Computed values

dissociative electron capture by gaseous TiFCl₃ to give TiCl₃ + F⁻ / r²SCAN-D4//ωB97X-D3(BJ) (remark: not checked against measurements) / thermodynamic threshold (T = 0 K): 2.48 eV
wurtzite GaN alloyed with Sc at 25% of cation sites, where Sc-containing and Sc-free basal cation planes alternate, stress-free, Ga36Sc12N48 cell / HSE06 hybrid DFT (remark: not checked against measurements) / √(C33^D/ρ): 7.59 km/s